Computed values

Ge1 O2 Si1 Sr6 (#44), at a pressure of 0.5 GPa by PET-OMAD-S (machine-learned potential) -> lowest zone-center optical phonon frequency (negative if imaginary) 14.63 1/cm
H2 I1 La1 (#164), applied [11-20]–[0001] shear of +3.6% by LDA -> lowest zone-center optical phonon frequency (negative if imaginary) 31.96 1/cm